Compound, Symmetry, System, experimental value, Functional, Remark, Result
In5P3Sb2, Imm2, "(100) surface, 6.5 Å film", -, PBEsol+D3(BJ), -, E_vac − E_VBM 4.92 eV
NiClI, R3m, "sheet, number of layers: 2", -, HSE03, -, magnetization M 0.67 Bohr magnetons per atom
Fe-Co-Rh compound Fe2CoRh, Fm-3m, -, -, PBEsol, -, V/N 12.1 Å³ per atom
TaPtS2Se2, P-3m1, "V_Ta× defect, 24-atom simulation cell", -, PBE+D3(BJ), -, mean outward relaxation of the nearest neighbours around the defect -0.088 angstrom; largest displacement of a host atom 0.110 angstrom
InGaAl5PAs6, Cm, -, -, PBEsol, doubtful: it includes the strain energy of another functional's geometry, "E_mix (ref. In2Al5PAs6 and Ga2Al5PAs6, both P1) 1.406 meV atom⁻¹"
zinc aluminum carbide ZnAl3C3, R3m, "(11-20) slab, 6.8 Å thick film", -, PBEsol, -, surface formation energy 1.92 J m-2
(11-20)-oriented YInTeSe surface, R3m, 4.2 Å thick film, -, PET-OMat-S (machine-learned potential), -, surface formation energy 0.32 J m-2
(111)-oriented CaF2-type NiSi2 surface, -, 15.6 Å thick film, NiSi2 (Fm-3m): work function = 5.03 eV, r²SCAN, -, work function 4.67 eV
scandium oxide Sc2O3, P-3m1, -, "Sc2O3 (cubic, Ia-3): formation enthalpy = -1909 kJ/mol", SevenNet-0 (machine-learned potential), -, enthalpy of formation -3.47 eV/atom
RhNiAs, P4/nmm, "(100) surface, 8.9 Å film", -, PBEsol, -, work function 4.96 eV
Cd6Se3Te2S, Cm, -, -, Stillinger-Weber (force field), -, "isotropic shear modulus μ (Hill approximation) 27.29 GPa; VRH-averaged elastic modulus E 69.28 GPa; ω_max(Γ) of the simulation cell 343.1 cm^-1; E_mix (ref. Cd2SeTe and Cd2SeS, both R3m) 1.178 meV atom⁻¹"
Mn2SiGe, P21, "(100) surface, 9.2 Å film", -, PBE, -, mean NN distance 2.372 angstrom; film thickness measured between the outermost atomic centers 8.028 angstrom; minimum interatomic distance 2.322 angstrom
GeSiO4, C2221, "(110) surface, 10.2 Å film", -, PBE, -, computed E_gap 3.84 eV
lanthanum boride LaB6, Pm-3m, "Hf_La defect, 1 out of 4", -, SCAN, doubtful: it includes the strain energy of another functional's geometry, substitutional energy 4.45 eV
lanthanum manganese germanide LaMn2Ge2, I4/mmm, "(101) slab, 7.5 Å thick film", -, PBE, -, computed E_gap 0.00 eV
Cu-Al compound CuAl, P4/mmm, "(110) slab, 8.2 Å thick film", -, revPBE, doubtful: it includes the strain energy of another functional's geometry, surface formation energy 1.00 J m-2
Ti12BCSi4, P-62m, -, -, LDA, -, density of states within about 0.4 eV of the Fermi energy 0.631 states/eV per atom
(100)-oriented wurtzite-derived MgGeN2 surface, -, 8.3 Å thick film, -, PW91, -, E_vac − E_CBM 3.26 eV
ordered Ba1.5Sr1.5P2O8, C2/m, "N_O defect (site 1 of 6), 1 out of 16", -, PBE, doubtful: it includes the strain energy of another functional's geometry, substitutional energy 5.14 eV
Li6SbBi, R-3m, "Mg substituting for Li (next to 1 Bi, 10 Li and 3 Sb), under -0.5% of biaxial strain in the (0001) plane ({111} on the underlying cubic axes), 1 in 24", -, PBEsol, -, "length of lattice vector a 4.621 angstrom; cell parameter along the c axis 22.98 angstrom; ⟨d_NN⟩ (dopant site, 14-fold coordination) 3.070 angstrom; relative change in volume per atom 0.977 %"
bulk Janus 3R-MoSSe, -, "sheet, number of layers: 2", -, PBE+D3(BJ), doubtful, E_vac − E_VBM 4.40 eV
ordered Mg0.5Zn0.5SiO3, R3, "In_Mg defect, 1 out of 4", -, PBEsol, -, "length of lattice vector a 4.786 angstrom; cell parameter along the c axis 14.07 angstrom; ⟨d_NN⟩ (dopant site, 6-fold coordination) 2.246 angstrom; relative change in volume per atom 4.131 %"
vulcanite (CuTe), -, "sheet, number of layers: 3", -, revPBE+D3(BJ), -, density of states within about 0.2 eV of the Fermi energy 0.372 states/eV per atom
strontium lead copper oxide SrPbCuO3, Imm2, "(100) slab, 5.3 Å thick film", -, PBEsol, -, work function 3.00 eV
TiTa2Si6, C222, "(001) surface, 13.1 Å film", -, PBE, doubtful: it includes the strain energy of another functional's geometry, surface formation energy 2.43 J m-2
Li-Pb compound Li7Pb2, Cmmm, -, -, r²SCAN, -, length of lattice vector a 10.03 angstrom; unit-cell parameter b 13.97 angstrom; cell parameter along the c axis 4.755 angstrom
AuCuSn8, C222, "(010) surface, 11.8 Å film", -, PBE, -, work function 4.01 eV
CaPd2As2, I4/mmm, -, -, optB88-vdW, -, density of states within about 0.4 eV of the Fermi energy 0.431 states/eV per atom
Au-Cu-Sn compound AuCuSn2, -, "(10-10) film, around 7 angstroms thick, outermost tin swapped out for antimony", -, RPBE+D3, -, density of states within about 0.2 eV of the Fermi energy 0.411 states/eV per atom
Ba2LaCu2TaO8, P4/mmm, "N_O defect (2-fold site), 1 out of 16", -, SevenNet-0 (machine-learned potential), -, substitutional energy 4.82 eV
ordered In0.8Ga0.2P, Imm2, -, -, PBEsol, -, direction-averaged hole mass m_h (harmonic mean) 0.135 m0
Ca3Hg3As2P, P-62m, -, -, revPBE+D3(BJ), doubtful: it includes the strain energy of another functional's geometry, "E_mix (ref. CaHgAs and CaHgP, both P-62m) 0.509 meV atom⁻¹"